Relaxed structures from a DFT study of Ru(cyclo[CH2CHCHCHCHCH]) adsorbed on Ru/Si-terminated CsCl-type RuSi(110) precovered with 14.4 Si per nm²

They can include metastable forms and reference structures, such as a clean host or a free molecule. Learned potentials proposed many of the starting structures, and made any amorphous part.

A slab (C6H7Ru33Si46), relaxed in rev-vdW-DF2 with the first 32 atoms held:
92
Lattice="10.1525 0 0 -3.3842 9.5719 0 0 0 27.5" pbc="T T F"
Ru 0.846 1.196 6
Si 3.384 1.196 6
Ru 5.922 1.196 6
Si 8.46 1.196 6
Si 0 3.59 6
Ru 2.538 3.59 6
Si 5.076 3.59 6
Ru 7.614 3.59 6
Ru -0.846 5.982 6
Si 1.692 5.982 6
Ru 4.23 5.982 6
Si 6.768 5.982 6
Si -1.692 8.375 6
Ru 0.846 8.375 6
Si 3.384 8.375 6
Ru 5.922 8.375 6
Si 0 0 8.072
Ru 2.538 0 8.072
Si 5.076 0 8.072
Ru 7.614 0 8.072
Ru -0.846 2.393 8.072
Si 1.692 2.393 8.072
Ru 4.23 2.393 8.072
Si 6.768 2.393 8.072
Si -1.692 4.786 8.072
Ru 0.846 4.786 8.072
Si 3.384 4.786 8.072
Ru 5.922 4.786 8.072
Ru -2.538 7.179 8.072
Si 0 7.179 8.072
Ru 2.538 7.179 8.072
Si 5.076 7.179 8.072
Ru 0.846 1.188 10.142
Si 3.406 1.236 10.135
Si -0.026 3.543 10.14
Ru 2.536 3.592 10.119
Si 5.098 3.628 10.118
Ru 7.612 3.569 10.113
Ru -0.857 5.978 10.131
Si 6.807 6.023 10.149
Si -1.68 8.399 10.139
Ru 0.819 8.377 10.142
Si 8.435 1.147 10.181
Ru 5.916 1.175 10.163
Si 1.662 5.945 10.156
Ru 4.233 5.986 10.152
Si 3.365 8.336 10.192
Ru 5.914 8.383 10.165
Si 6.732 2.428 12.133
Si -1.649 4.74 12.146
Ru 2.605 0.154 12.232
Ru 9.163 2.252 12.216
Si 1.681 2.386 12.161
Ru 4.29 2.549 12.194
Ru 0.753 4.63 12.181
Si 3.418 4.799 12.186
Ru 6.038 4.872 12.189
Ru 2.404 7.031 12.213
Si 5.12 7.14 12.204
Si 0.01 7.161 12.245
Ru -2.425 7.306 12.222
Si 1.717 9.504 12.163
Si 0.047 0.012 12.293
Ru 4.12 9.397 12.296
Si 3.93 1.065 14.132
Si 7.502 5.659 14.339
Si 7.706 1.898 14.385
Si 1.125 3.309 14.441
Si 6.108 3.739 14.435
Si -0.249 5.204 14.418
Si 3.323 5.998 14.401
Si -0.837 8.644 14.418
Si -0.144 1.288 14.486
Si 3.669 3.484 14.488
Si 1.235 7.092 14.55
Si 4.675 7.941 14.48
Si 7.065 8.01 14.553
Si 2.992 9.541 14.615
Ru 1.008 9.079 15.893
H 2.479 1.385 17.257
C 3.184 0.592 17.518
H 4.9 1.939 17.479
H -0.035 6.814 17.458
C 4.549 0.918 17.647
C 0.29 7.846 17.615
H -1.708 8.638 17.708
H 2.411 7.284 17.762
C 1.679 8.095 17.792
C 2.125 9.445 17.843
H 6.571 0.107 17.927
C -0.711 8.868 18.112
H -0.803 8.899 19.219

A slab (C6H7Ru33Si46), relaxed in rev-vdW-DF2 with the first 32 atoms held:
92
Lattice="10.1525 0 0 -3.3842 9.5719 0 0 0 27.5" pbc="T T F"
Ru 0.846 1.196 6
Si 3.384 1.196 6
Ru 5.922 1.196 6
Si 8.46 1.196 6
Si 0 3.59 6
Ru 2.538 3.59 6
Si 5.076 3.59 6
Ru 7.614 3.59 6
Ru -0.846 5.982 6
Si 1.692 5.982 6
Ru 4.23 5.982 6
Si 6.768 5.982 6
Si -1.692 8.375 6
Ru 0.846 8.375 6
Si 3.384 8.375 6
Ru 5.922 8.375 6
Si 0 0 8.072
Ru 2.538 0 8.072
Si 5.076 0 8.072
Ru 7.614 0 8.072
Ru -0.846 2.393 8.072
Si 1.692 2.393 8.072
Ru 4.23 2.393 8.072
Si 6.768 2.393 8.072
Si -1.692 4.786 8.072
Ru 0.846 4.786 8.072
Si 3.384 4.786 8.072
Ru 5.922 4.786 8.072
Ru -2.538 7.179 8.072
Si 0 7.179 8.072
Ru 2.538 7.179 8.072
Si 5.076 7.179 8.072
Ru 0.844 1.189 10.144
Si 3.405 1.238 10.132
Si -0.026 3.545 10.143
Ru 2.533 3.592 10.12
Si 5.101 3.63 10.119
Ru 7.614 3.568 10.117
Ru -0.854 5.974 10.134
Ru 4.23 5.987 10.148
Si -1.681 8.397 10.133
Ru 0.819 8.377 10.141
Si 8.433 1.147 10.185
Ru 5.913 1.179 10.164
Si 1.662 5.944 10.154
Si 6.808 6.023 10.153
Si 3.365 8.334 10.189
Ru 5.915 8.381 10.16
Si 6.726 2.43 12.145
Ru 2.612 0.155 12.225
Ru 9.163 2.25 12.226
Si 1.668 2.381 12.165
Ru 4.283 2.553 12.193
Ru 0.757 4.626 12.195
Si -1.65 4.743 12.152
Si 3.413 4.804 12.177
Ru 6.033 4.87 12.188
Ru 2.4 7.03 12.216
Si 5.118 7.14 12.206
Ru -2.423 7.311 12.218
Si 1.723 9.502 12.158
Si 0.044 0.014 12.28
Si 0.008 7.17 12.251
Ru 4.122 9.392 12.282
Si 3.921 1.105 14.119
Si 7.742 1.969 14.406
Si -0.234 5.216 14.432
Si 7.535 5.714 14.35
Si 3.327 6.053 14.394
Si -0.784 8.663 14.423
Si -0.115 1.318 14.488
Si 1.162 3.336 14.462
Si 3.71 3.565 14.48
Si 6.152 3.809 14.464
Si 4.711 7.971 14.48
Si 7.099 8.074 14.542
Si 6.45 0.027 14.628
Si 1.219 7.125 14.556
Ru 1.068 9.177 15.884
H 5.276 2.123 17.256
H 2.863 1.502 17.442
C 5.012 1.093 17.508
H 3.041 7.617 17.521
C 3.643 0.757 17.617
H 0.654 6.911 17.728
C 2.271 8.379 17.665
H 7.049 0.447 17.777
C 0.927 7.968 17.779
H -1.156 8.663 17.84
C -0.107 8.957 17.792
C 6.046 0.189 18.148
H 6.072 0.273 19.256

A slab (C6H7Ru33Si46), relaxed in rev-vdW-DF2 with the first 32 atoms held:
92
Lattice="10.1525 0 0 -3.3842 9.5719 0 0 0 27.5" pbc="T T F"
Ru 0.846 1.196 6
Si 3.384 1.196 6
Ru 5.922 1.196 6
Si 8.46 1.196 6
Si 0 3.59 6
Ru 2.538 3.59 6
Si 5.076 3.59 6
Ru 7.614 3.59 6
Ru -0.846 5.982 6
Si 1.692 5.982 6
Ru 4.23 5.982 6
Si 6.768 5.982 6
Si -1.692 8.375 6
Ru 0.846 8.375 6
Si 3.384 8.375 6
Ru 5.922 8.375 6
Si 0 0 8.072
Ru 2.538 0 8.072
Si 5.076 0 8.072
Ru 7.614 0 8.072
Ru -0.846 2.393 8.072
Si 1.692 2.393 8.072
Ru 4.23 2.393 8.072
Si 6.768 2.393 8.072
Si -1.692 4.786 8.072
Ru 0.846 4.786 8.072
Si 3.384 4.786 8.072
Ru 5.922 4.786 8.072
Ru -2.538 7.179 8.072
Si 0 7.179 8.072
Ru 2.538 7.179 8.072
Si 5.076 7.179 8.072
Ru 0.843 1.19 10.143
Si 3.405 1.239 10.131
Si -0.025 3.546 10.142
Ru 2.533 3.593 10.12
Si 5.101 3.631 10.118
Ru 7.614 3.568 10.117
Ru -0.854 5.974 10.134
Ru 4.231 5.988 10.149
Si -1.681 8.398 10.133
Ru 0.819 8.377 10.141
Si 8.433 1.148 10.185
Ru 5.914 1.179 10.165
Si 1.662 5.945 10.155
Si 6.808 6.023 10.154
Si 3.365 8.334 10.19
Ru 5.915 8.382 10.161
Si 6.726 2.43 12.145
Ru 2.61 0.157 12.223
Ru 9.164 2.251 12.225
Si 1.668 2.382 12.164
Ru 4.282 2.555 12.192
Ru 0.757 4.627 12.195
Si -1.65 4.743 12.152
Si 3.413 4.806 12.177
Ru 6.033 4.87 12.188
Ru 2.4 7.031 12.217
Si 5.119 7.14 12.207
Ru -2.422 7.311 12.217
Si 1.723 9.502 12.157
Si 0.044 0.014 12.281
Si 0.008 7.169 12.251
Ru 4.122 9.393 12.285
Si 3.923 1.106 14.114
Si 7.534 5.709 14.349
Si 7.74 1.961 14.403
Si -0.235 5.217 14.432
Si 3.324 6.053 14.395
Si -0.787 8.667 14.421
Si -0.115 1.316 14.488
Si 1.159 3.335 14.461
Si 3.709 3.566 14.478
Si 6.151 3.804 14.464
Si 4.714 7.966 14.483
Si 7.101 8.068 14.542
Si 6.451 0.019 14.632
Si 1.216 7.128 14.559
Ru 1.064 9.181 15.884
H 5.42 2.085 17.242
H 2.971 1.626 17.407
C 5.086 1.077 17.501
C 3.698 0.833 17.599
H 2.912 7.514 17.554
H 0.479 6.97 17.739
C 2.193 8.327 17.679
H 7.074 0.301 17.795
C 0.822 8.007 17.783
H -1.211 8.84 17.821
C -0.144 9.062 17.781
C 6.053 0.113 18.158
H 6.074 0.203 19.265

A slab (C6H7Ru33Si46), relaxed in rev-vdW-DF2 with the first 32 atoms held:
92
Lattice="10.1525 0 0 -3.3842 9.5719 0 0 0 27.5" pbc="T T F"
Ru 0.846 1.196 6
Si 3.384 1.196 6
Ru 5.922 1.196 6
Si 8.46 1.196 6
Si 0 3.59 6
Ru 2.538 3.59 6
Si 5.076 3.59 6
Ru 7.614 3.59 6
Ru -0.846 5.982 6
Si 1.692 5.982 6
Ru 4.23 5.982 6
Si 6.768 5.982 6
Si -1.692 8.375 6
Ru 0.846 8.375 6
Si 3.384 8.375 6
Ru 5.922 8.375 6
Si 0 0 8.072
Ru 2.538 0 8.072
Si 5.076 0 8.072
Ru 7.614 0 8.072
Ru -0.846 2.393 8.072
Si 1.692 2.393 8.072
Ru 4.23 2.393 8.072
Si 6.768 2.393 8.072
Si -1.692 4.786 8.072
Ru 0.846 4.786 8.072
Si 3.384 4.786 8.072
Ru 5.922 4.786 8.072
Ru -2.538 7.179 8.072
Si 0 7.179 8.072
Ru 2.538 7.179 8.072
Si 5.076 7.179 8.072
Ru 0.84 1.199 10.128
Si 3.381 1.207 10.122
Si 5.105 3.56 10.124
Ru 7.632 3.578 10.089
Ru 4.267 5.955 10.149
Si 6.807 5.965 10.125
Si -1.704 8.377 10.122
Ru 0.823 8.393 10.109
Ru 5.932 1.181 10.152
Si 8.457 1.192 10.171
Si 0.003 3.591 10.169
Ru 2.503 3.627 10.188
Ru -0.83 5.977 10.156
Si 1.694 5.988 10.17
Si 3.376 8.372 10.179
Ru 5.876 8.395 10.194
Ru 2.454 7.222 12.137
Ru 2.488 0.042 12.17
Si 1.704 2.395 12.199
Ru 4.222 2.372 12.192
Si 6.785 2.366 12.183
Ru 9.263 2.419 12.161
Ru 6.022 4.715 12.173
Si -1.659 4.771 12.183
Si 3.536 4.761 12.168
Si 5.162 7.032 12.15
Ru -2.516 7.199 12.208
Si -0.003 7.236 12.161
Si -3.382 9.563 12.208
Si 1.646 9.555 12.189
Ru 7.494 0.021 12.425
Ru 0.796 4.877 12.423
Si 3.643 0.711 14.248
Si 2.652 5.321 14.21
Si 4.293 7.7 14.152
Si -1.149 8.288 14.25
Si 9.484 0.837 14.363
Si 0.715 2.8 14.358
Si 5.829 3.421 14.369
Si 7.188 5.368 14.359
Si 3.474 3.052 14.508
Si 0.598 6.668 14.53
Si 6.716 7.708 14.516
Si 7.233 1.462 14.553
Si -0.645 4.699 14.556
Si 2.371 9.247 14.64
Ru 2.64 7.14 15.78
H 4.997 6.129 17.186
H 4.784 8.624 17.188
C 4.043 6.606 17.422
C 3.904 8.019 17.424
H 2.937 4.714 17.553
C 2.874 5.803 17.586
H 0.694 5.856 17.599
H 0.568 8.349 17.596
C 1.604 6.457 17.667
C 1.547 7.867 17.657
H 6.035 0.135 17.869
C 2.743 8.651 18.161
H 2.85 8.623 19.267

A slab (C6H7Ru33Si46), relaxed in rev-vdW-DF2 with the first 32 atoms held:
92
Lattice="10.1525 0 0 -3.3842 9.5719 0 0 0 27.5" pbc="T T F"
Ru 0.846 1.196 6
Si 3.384 1.196 6
Ru 5.922 1.196 6
Si 8.46 1.196 6
Si 0 3.59 6
Ru 2.538 3.59 6
Si 5.076 3.59 6
Ru 7.614 3.59 6
Ru -0.846 5.982 6
Si 1.692 5.982 6
Ru 4.23 5.982 6
Si 6.768 5.982 6
Si -1.692 8.375 6
Ru 0.846 8.375 6
Si 3.384 8.375 6
Ru 5.922 8.375 6
Si 0 0 8.072
Ru 2.538 0 8.072
Si 5.076 0 8.072
Ru 7.614 0 8.072
Ru -0.846 2.393 8.072
Si 1.692 2.393 8.072
Ru 4.23 2.393 8.072
Si 6.768 2.393 8.072
Si -1.692 4.786 8.072
Ru 0.846 4.786 8.072
Si 3.384 4.786 8.072
Ru 5.922 4.786 8.072
Ru -2.538 7.179 8.072
Si 0 7.179 8.072
Ru 2.538 7.179 8.072
Si 5.076 7.179 8.072
Ru 0.852 1.175 10.114
Si 3.376 1.175 10.105
Ru 5.903 1.231 10.126
Si 8.495 1.211 10.106
Si 0.029 3.62 10.128
Si 5.048 3.561 10.124
Ru 7.603 3.623 10.129
Si -1.709 8.338 10.113
Ru 0.87 8.368 10.128
Ru 5.914 8.355 10.139
Ru 2.507 3.6 10.193
Ru -0.827 5.978 10.184
Si 1.704 5.992 10.195
Ru 4.215 5.972 10.196
Si 6.752 5.959 10.179
Si 3.401 8.388 10.156
Si 5.086 0.024 12.096
Ru 7.686 0.141 12.137
Si 6.949 2.425 12.11
Ru -0.726 2.532 12.134
Si 1.701 2.311 12.218
Ru 4.106 2.273 12.249
Si 0.029 7.175 12.19
Si 5.07 7.219 12.198
Si -3.358 9.537 12.183
Ru -0.916 9.475 12.152
Ru 5.826 4.631 12.251
Si -1.676 4.775 12.27
Si 3.403 4.764 12.264
Ru 7.534 7.11 12.256
Ru 2.57 7.33 12.303
Ru 0.903 4.92 12.401
Si 5.649 2.943 14.098
Si -1.096 8.191 14.239
Si 3.743 0.596 14.291
Si 6.776 5.509 14.317
Si 2.34 5.642 14.341
Si 9.495 0.892 14.371
Si 7.18 1.157 14.41
Si 0.281 3.11 14.359
Si 2.453 8.79 14.399
Si 4.269 7.182 14.537
Si 6.734 7.954 14.523
Si 2.92 2.839 14.589
Si 0.095 6.146 14.626
Ru 4.516 4.757 14.965
Si -1.487 4.547 15.371
C 5.375 5.349 17.024
H 7.201 6.545 16.984
C 4.865 4.034 17.114
C 7.827 4.438 17.166
C 5.818 2.935 17.298
C 7.162 3.11 17.34
H 4.71 6.163 17.326
H 5.41 1.927 17.413
C 6.829 5.6 17.415
H 7.807 2.239 17.49
H 3.846 3.872 17.473
H -1.485 4.523 17.876
H 6.795 5.771 18.512
